formula	space group	system	method	result
tetragonal La2ZnO4	I4/mmm	Sr incorporated on the La sublattice	r2SCAN, against HSE06's band edges	donor CTL below the CB minimum 2.12 eV
CaCdO2	I41/amd	O vacancy	r2SCAN, against HSE06's band edges	donor CTL below the CB minimum 0.53 eV; deepest defect level measured from the nearest band edge 0.87 eV